Calculated properties

alpha-quartz SiO2 (P3221), Mg on Si's site next to Mg on Si's site, in its lowest form at each charge by HSEsol (remark: depends on the cell's size; not checked against measurements) → minimum principal component of the elastic dipole tensor for q = 0 (positive = expansive) -2.8 eV, middle principal value of the elastic dipole tensor P<sub>ij</sub> at q = 0 (positive = expands the crystal) 4.1 eV, maximum eigenvalue of the elastic dipole tensor P<sub>ij</sub> for q = 0 (positive = expansive) 11.5 eV
Si (Fd-3m), Ga interstitial at the 90° Shockley partial dislocation, Burgers vector 1/6⟨112⟩, line along ⟨110⟩, glide plane (111), core structure: glide set, with the single-period reconstruction, one defect per 15.4 Å of line by HSE06 on r2SCAN geometries (remark: the same calculation in r2SCAN missed its lab check; the clean core has a lower form, which was corrected for) → binding energy to the dislocation (positive = attractive) at a Fermi level 0.1 eV above the VBM 0.92 eV, binding energy to the dislocation (positive = attractive) at a Fermi level 0.98 eV above the VBM 1.61 eV
Ru(dmbd)(CO)<sub>3</sub>* → Ru(CO)<sub>3</sub>* + dmbd* on Ru(10-15) with 5.9 NH nm⁻² preadsorbed, 1.69 nm² cell, dmbd: 2,3-dimethylbutadiene by rev-vdW-DF2 (remark: this method missed its lab check on clean surfaces' barriers; the layer rearranges into a higher form than its reference, and a lower one may exist; the search may have missed a lower arrangement of the layer) → TS energy vs. gas-phase reactant -2.26 eV
rutile (TiO<sub>2</sub>), F<sub>O</sub>-F<sub>O</sub> associate, charge +1, spin 1/2, about C1 symmetry, nucleus: O with 3 Ti at 1.90 to 2.03 Å, 2.03 Å from the atom with the most spin by HSE06 hybrid DFT (remark: this charge is never the stable one) → p contribution to the site's PAW-sphere spin magnetisation -0.008 electrons
gaseous ZnCl2(PH3), name: dichloro(phosphine)zinc by G0W0@ωB97X-D3(BJ)//ωB97X-D3(BJ) (remark: not checked against measurements) → ionisation energy of occupied level 8, counted from the highest, degenerate levels grouped 22.8 eV, ionisation energy of occupied level 9, counted from the highest, degenerate levels grouped 23.8 eV, ionisation energy of occupied level 10, counted from the highest, degenerate levels grouped 24.1 eV
calcium-doped zinc blende ZnS, 16.7 at.% on the cation sublattice, stress-free, Zn<sub>40</sub>Ca<sub>8</sub>S<sub>48</sub> SQS supercell, one configuration by HSE06 on r2SCAN+rVV10 geometries (remark: not checked against measurements) → valence-band-edge shift from the wurtzite phase, referenced to the anions -0.02 eV, conduction band edge position relative to the wurtzite conduction band edge, aligned at the anions -0.04 eV
hydroxylated monoclinic HfO<sub>2</sub>(001) surface (7.6 bridging OH/nm²), C atom (bonded to 3 H and C) of intact adsorbed EtOH, adsorbate coverage of 0.95 per nm² by PBEsol ΔSCF on r2SCAN+rVV10 geometries (remark: its lab check passed, but had no case like this) → binding energy E<sub>b</sub> of the carbon 1s level with respect to the vacuum level of the surface without adsorbates (calibrated to one measured line) 290.53 eV
P vacancy near the Al<sub>2</sub>O<sub>3</sub>/In-terminated InP(001) interface, 4.9 Å into the InP from interface 2, the lower cation-terminated (001) face of InP against Al2O3, at a site bonded to 4 In by TASK (remark: one site in one model; a metastable level in HSE06; the same calculation in HSE06 missed its lab check) → thermodynamic charge transition level ε(+3/+2) referenced to the InP valence band maximum 0.11 eV, thermodynamic charge transition level ε(+1/0) referenced to the InP valence band maximum 0.88 eV, thermodynamic charge transition level ε(0/-1) referenced to the InP valence band maximum 0.63 eV